crystal	symmetry	case	theory	remark	a_iso(¹⁷O) [MHz]	¹⁷O anisotropic hfi parameter (A∥ − a)/2 [MHz]
α-Al2O3	R-3c	Hf on Al's site next to Mg on Al's site, charge +1, spin 1/2, about C1 symmetry, nucleus: O with 3 Al at 1.84 to 2.02 Å and 1 Mg at 2.36 Å, with the most spin	r²SCAN on HSE06 geometries	in a test radical the isotropic part was over 25% off the all-electron value	-73.9	-83.0